1. uncoated MgO(100) substrate, ordered monolayer of the thiol C12H26S (R-SH → RS* + H*, R = dodecyl, H* on a surface anion), 3.25 molecules per nm², 2 per cell: rev-vdW-DF2 (remark: this kind of calculation missed its lab check; such changes were mostly too negative; protons moved, so the layer isn't quite the equation's product) change in work function after coating, taken as the vacuum-level step with band bending neglected 0.48 eV
2. amorphous Si₃N₄ terminated with 4.3 F and 4.3 NH per nm², C atom (bonded to 3 H and O) of intact adsorbed MeOH, coverage 0.86 per nm²: r2SCAN on r2SCAN+rVV10 geometries (remark: one small patch, and a learned potential made the glass; the surface is metastable, as it has a lower form) ground-state QTAIM charge of C 0.47 e, Bader charge on core-ionised C, counting the hole's positive charge -0.61 e, increase in the adsorbate's Bader electron population with the core hole (an overestimate of the charge transfer) 0.15
3. α-Ga₂O₃ (R-3c) containing 1.3×10²¹ cm⁻³ substitutional Sn on Ga sites (3.12% site fraction), periodic array of neutral dopants, at the undoped r2SCAN lattice, no spin-orbit coupling: HSE06 on r2SCAN geometries (remark: not checked against measurements) electron Fermi energy (EF − Ec) from the unperturbed host band structure at the same carrier concentration 1.294 eV, DOS(EF) of the pristine host under equivalent rigid-band electron doping 1.9e+21 per eV per cm³
4. diffusion of the pair of substitutional S and a vacancy on Co sites in bulk fluorite CoSi2: PBEsol (remark: not checked against measurements; a path might leave an antisite behind) barrier to migration 2.35 eV
5. TMS-functionalized α-cristobalite SiO₂(101) with 2.4 O-TMS and 2.4 OH per nm², O atom (in C5H5F3O2; bonded to C, and to Si of the surface; accepting an H bond from O) of reacted trifluoroacetylacetone (enol) (turned into C6H8F3O2 (with CH3 from the slab, on Si)), coverage 0.61 per nm²: r2SCAN ΔSCF on r2SCAN+rVV10 geometries (remark: its lab check passed, but had no case like this; one of several forms of this termination; other products may be lower) O 1s binding energy (referenced to the vacuum level of the adsorbate-free surface, calibrated to one measured line) 537.02 eV, binding energy offset of the oxygen 1s photoemission peak from the substrate's own peak -0.25 eV, initial-state term of ΔEB(O 1s) relative to the substrate line 0.08 eV, O 1s core-level shift from the substrate line (final-state part only) -0.33 eV
6. monoclinic hafnium(IV) oxide, Sc_Hf-Ta_Hf complex, in its lowest form at each charge: HSE06 (remark: its two charges lie on unlike sites or axes; not checked against measurements) E(+1/0) - E_VBM 0.38 eV, linear pressure coefficient of ε(+1/0) − E_VBM -3 meV/GPa, pressure coefficient of the (+1/0) transition level relative to the conduction band, as depth below the CBM 3 meV/GPa
7. tetragonal barium metatitanate, Ca_Ti, with the pure elements as reservoirs: HSE06 (remark: the perfect host is probably unstable at 0 K; a hybrid suits this metal reservoir poorly; not checked against measurements) formation energy with the Fermi level at midgap 3.52 eV, equilibrium charge state for a mid-gap Fermi level -2 e, energy of formation for net charge 0 with the electron chemical potential at the VBM 5.86 eV, energy of formation for net charge -2 with the electron chemical potential at the VBM 6.86 eV
8. zinc-blende gallium monoarsenide, Taᵢ, net spin 2 μB at charge +1 and 1 μB at charge 0: r2SCAN (remark: the carrier changes its orbital on the way; one charge would lose its carrier to a band; such barriers missed their lab check, and real ones can be far lower) ΔEb for electron capture, q = +1 (classical, from potential energy curves along the configuration coordinate) 0.09 eV, Eb (Marcus), electron capture, q = +1 0.08 eV, Marcus hole-capture barrier, q = 0 0.98 eV
9. SnF₄ (001) surface, reaction Sn* + 4 F* + H2O(g) → Sn vacancy + SnF3(OH)(g) + HF(g) at a top Sn atom (originally bonded to 6 F), 1.65 nm² cell: HSE06-D3(BJ)//r2SCAN+rVV10 (remark: r2SCAN+rVV10 missed its lab check on which materials etch) ΔE_rxn per atom removed (overall reaction) 4.22 eV
10. polar orthorhombic (Pca21) HfO₂ with Sc on 6.25% of the cation sites and compensating vacancies on 1.56% of the O sites, (111) film at 0% biaxial strain, one quasi-random Hf30Sc2O63 cell, uniform polarization reversal with the polar and spacer layers swapping roles: PBEsol (remark: the same calculation in r2SCAN+rVV10 missed its lab check; real films switch at far lower fields) intrinsic Ec from the steepest slope of the path (forward) 15.2 MV/cm, homogeneous-switching coercive field from the path's steepest slope, backward 13.9 MV/cm
11. electron-impact cracking of Y(OAc)₃ gas to Y(OAc)₂⁺ + OAc + 2e⁻: ωB97M-V//ωB97X-D3(BJ) (remark: not checked against measurements) thermodynamic threshold energy at 0 K 11.37 eV
12. SiH(CH₃)₃(ads) on N(CH₃)₂-precovered Mo(110) with a N(CH₃)₂ areal density of 4.5 × 10^14 cm⁻², 1.12 nm² cell: RPBE//rev-vdW-DF2 (remark: the same calculation in rev-vdW-DF2 missed its lab check on clean surfaces; an adsorbed state may be short-lived; it may split as it lands) adsorption energy relative to that on the clean surface (positive = destabilized) -0.23 eV
13. substitutional chlorine impurity (Cl_O) in amorphous In-Ga-Zn-O of composition In:Ga:Zn = 2:1:2, at an O site originally bonded to Zn at 1.98 Å, In at 2.08 Å, In at 2.09 Å, Fermi level at the conduction band minimum, against ½Cl2 and ½O2: r2SCAN (remark: a learned potential made the glass; not checked against measurements; one site in one model) defect formation energy, q = +1 0.86 eV
14. Ir(CH₂CHCH₂)₃* → Ir(CH₂CHCH₂)₂(CH₂CCH₂)* + H* on Ir(111) already carrying 5.0 × 10¹⁴ CH₃C/cm², 1.61 nm² cell: rev-vdW-DF2 (remark: this method missed its lab check on clean surfaces' barriers; the barrier may be too low, as DFT didn't follow the whole path; any barrier to entering the layer is left out) transition-state energy referenced to the vapour-phase reactant -0.23 eV
15. initially bare Nb(110), after adsorbing 3.3 F per nm², reaction 1/2 F2(g) → F(surface), 0.92 nm² cell: rev-vdW-DF2//r2SCAN+rVV10 (remark: r2SCAN+rVV10 missed its lab check) average ΔE of reaction over the coverage range from zero to the present coverage -4.77 eV, mean energy of reaction for raising the coverage from 1.1 per nm² to this value -4.81 eV
16. a shorted capacitor of wurtzite Al0.67Sc0.33N (0001) between Ti-ended TiN(111) electrodes, 8 cation planes thick, ordered alloy with zigzag chains of the rarer cation, rock-salt TiN strained to fit the film, abrupt single-domain model, polarized from bottom to top, with one added H atom in the layer of cation plane 4 from the bottom, one per 55 Å², neutral cell, planes counted from the interface that the polarization points away from: r2SCAN+rVV10 (remark: not checked against measurements; the electrode is strained by up to 5.6%) N(EF) in cation plane 7 0.0051 per eV per cation, N(EF) in cation plane 8 0.017 per eV per cation
17. InP(110)-supported Re_2 cluster (bare support), lowest form found, including any reaction with the surface: r2SCAN+rVV10 (remark: this method missed its lab check; may include a change of the surface itself; an atom lies within the surface; it reacts with the surface, and a lower structure may well be missing) binding energy per atom relative to isolated adatoms (positive = bound) 1.03 eV, E/atom above the bulk metal 2.37 eV, cohesive energy per atom of the adsorbed cluster, including its bonding to the surface, vs. free atoms (positive = bound) 5.59 eV
18. chlorine-passivated Si₀.₅Ge₀.₅(100)-2×1 surface (one Cl on each dimer atom), N atom (bonded to 2 C and Hf, and to Si of the surface) of intact adsorbed Hf(NMe2)4, coverage 0.82 per nm²: HSE06 ΔSCF on r2SCAN+rVV10 geometries (remark: not checked against measurements; one random arrangement of the alloy; at best metastable, as a reacted form is lower) core-level shift (CLS) of N 1s referenced to the N atom with 2 C and one Hf as nearest neighbors in an isolated Hf(NMe2)4 molecule 1.77 eV
19. amorphous In-Ga-Zn oxide (In:Ga:Zn = 3:1:1), O atom (of those within 4 Å) whose 1s level changes most at an O vacancy (charge +2): r2SCAN ΔSCF (remark: not checked against measurements; a learned potential made the glass; without the cell's charged background, about 0.2 eV higher per unit of positive charge; some sites aren't minima in HSE06; some sites include a lasting rearrangement of the glass) O 1s core-level shift (CLS) averaged over the 4 sites with 4 In as bonded neighbours and referenced to the mean O binding energy in the defect-free film 0.47 eV, mean O 1s core-level binding-energy shift over the 5 sites bonded to 1 In, 1 Ga and 1 Zn (relative to the O mean in the defect-free film) 0.18 eV
20. tetragonal lead(II) titanate, Nb_Pb: DD-RSH-CAM (remark: less sure for a partly filled d or f shell) E(+3/+2) - E_VBM 1.87 eV, E_CBM - E(+3/+2) 1.99 eV, E(+2/+1) - E_VBM 2.62 eV, E_CBM - E(+2/+1) 1.24 eV
21. cubic Y2O3 (Ia-3), Hf on Y's site next to interstitial O, charge -1, C1 symmetry, local vibrational mode: the 2nd highest of 3: RPBE at r2SCAN's lattice (remark: its lab check passed, but had no case like this; may lie within the host's longitudinal optical band) harmonic vibrational frequency 628 cm^-1
22. dissociation of adsorbed SiH₃Cl into SiH₂Cl* and H* on Si-terminated NbSi₂(10-12) bearing 3.9 N(CH₃)₂ per nm², 1.53 nm² cell: harmonic transition-state theory on rev-vdW-DF2 (remark: this method missed its lab check on clean surfaces' barriers; the layer rearranges into a higher form than its reference, and a lower one may exist) log10 of the reverse rate constant in s⁻¹ at 300 °C, per site at unit coverages 5.0
23. ligand exchange between MoBr₄ and SiH₃N(CH₃)₂ to give Mo(N(CH₃)₂)Br₃ and SiH₃Br in the gas phase: ωB97M-V//ωB97X-D3(BJ) quantum tunnelling correction factor at 100 °C from the Eckart model for the highest transition state 1, quantum tunnelling correction factor at 200 °C from the Eckart model for the highest transition state 1, quantum tunnelling correction factor at 300 °C from the Eckart model for the highest transition state 1, quantum tunnelling correction factor at 400 °C from the Eckart model for the highest transition state 1
24. cobalt metal (Fm-3m), Brᵢ diffusion, ferromagnetic, on the way Br takes a site of Co and pushes that atom out, under 1 bar each of HBr and H2, as if the solution stayed dilute and no compound formed: r2SCAN + harmonic transition-state theory on rescaled RPBE geometries and vibrations (remark: not checked against measurements; the small cell strains the interstitial, raising its energy; the small cell strains the saddle, raising its energy; one saddle of the network is mostly a move of host atoms, with an assumed prefactor; this functional tends to overestimate metals' moments) common logarithm of the permeability coefficient in atoms per metre per second at 100 °C -94.6, common logarithm of the permeability coefficient in atoms per metre per second at 400 °C -44.9, common logarithm of the permeability coefficient in atoms per metre per second at 800 °C -21.6
25. first transition state in the aqueous cleavage of the Si-N bond of Si(OSi(OH)3)(OH)2-NHSiH3 (a cluster model of nitride with silica on it) by HF with H3PO4, 3 further explicit waters, etchant at 1 mol/L, its parts already together, associative path; at this point: Si-F forms: B3LYP-D4/C-PCM distance between the central Si and the leaving N 1.863 Å, absolute value of the imaginary frequency 150 cm^-1, length of the forming Si–F bond 2.405 Å, forming bond–leaving group bond angle 172 degrees
26. the aqueous cleavage of the Si-O bond of Si(OH)3-OGe(OH)3 (a cluster model of SiGe's oxide) by OH⁻ with N(CH3)4⁺, 3 further explicit waters, etchant at 1 mol/L, its parts already together, associative path: r2SCAN-D4/SMD//B3LYP-D4 (remark: this method missed its lab check; the change with temperature is unreliable) base-10 logarithm of the per-bond Eyring rate in s⁻¹ at 80 °C and a pre-associated etchant concentration of 1 mol L⁻¹ 6.1
27. amorphous In-Ga oxide (In:Ga = 1:5), 14 O atoms (those within 4 Å of the defect) at an O vacancy holding one H (charge +1; as H on metal; the missing O was bonded to 3 Ga; nearest metals Ga at 2.0 Å, Ga at 2.1 Å, Ga at 2.2 Å, In at 3.5 Å and In at 3.7 Å): r2SCAN (remark: not checked against measurements; a learned potential made the glass; without the cell's charged background, about 0.2 eV higher per unit of positive charge) mean initial-state O 1s core-level shift (CLS) in binding energy vs. the same atoms without the defect 0.07 eV
28. diamond-cubic germanium (Fd-3m), S_Ge-Oᵢ complex, in its lowest form at each charge: r2SCAN E(+1/0) - E_VBM 0.30 eV, linear pressure coefficient of ε(+1/0) − E_VBM -15 meV/GPa, pressure coefficient of the (+1/0) transition level relative to the conduction band, as depth below the CBM 62 meV/GPa
29. bixbyite scandium sesquioxide, Hᵢ, net spin 1 μB at charge 0 and 0 μB at charge -1: DD-r2SCAN (remark: one charge is never the lowest (negative U); such values missed their lab check) relaxation energy in charge state 0, from the equilibrium geometry of charge state -1 1.57 eV, Huang–Rhys factor for lattice relaxation after the charge-state change -1 → 0, evaluated in charge state 0 33, ħω_eff, charge state q = 0, along the 0/-1 configuration coordinate 43 meV, relaxation energy in charge state -1, from the equilibrium geometry of charge state 0 1.72 eV, Huang–Rhys factor for lattice relaxation after the charge-state change 0 → -1, evaluated in charge state -1 34, ħω_eff, charge state q = -1, along the 0/-1 configuration coordinate 46 meV
30. hafnium zirconate (Pc), La_Hf-N_O complex, polar orthorhombic phase, Hf and Zr in alternate (001) planes, charge +2, at a 4-fold site of O, C1 symmetry, local vibrational mode: the highest of 2: r2SCAN (remark: its lab check passed, but had no case like this) harmonic vibrational frequency 967 cm^-1, harmonic wavenumber after ¹⁴N → ¹⁵N isotopic substitution at the defect N atom 949 cm^-1
31. heavily Si-doped InAlP₂ (P-4m2) with 3.12% substitution on the In sublattice (3.4×10²⁰ cm⁻³), ordered alloy, periodic array of neutral dopants, at the undoped r2SCAN lattice, no spin-orbit coupling: r2SCAN (remark: not checked against measurements) electron Fermi energy (EF − Ec) from the unperturbed host band structure at the same carrier concentration 0.182 eV, DOS(EF) of the pristine host under equivalent rigid-band electron doping 3.5e+21 per eV per cm³
32. P vacancy near the Al₂O₃/In-terminated InP(001) interface, 2.0 Å into the InP from interface 1, the upper cation-terminated (001) face of InP against Al2O3, at a site bonded to 4 In: HSE06 (remark: one site in one model; includes a wider rearrangement of the stack; a charge may be bound only by the small cell; this method missed its lab check) vertical charge transition level above the InP VBM (charge +1 → 0) 1.80 eV, relaxation energy after the vertical transition from charge +1 to 0 0.60 eV, vertical charge transition level above the InP VBM (charge 0 → +1) 0.71 eV, relaxation energy after the vertical transition from charge 0 to +1 0.49 eV, mass-weighted atomic displacement on charge capture or emission, ΔQ (+1/0) 6.9 amu^½ Å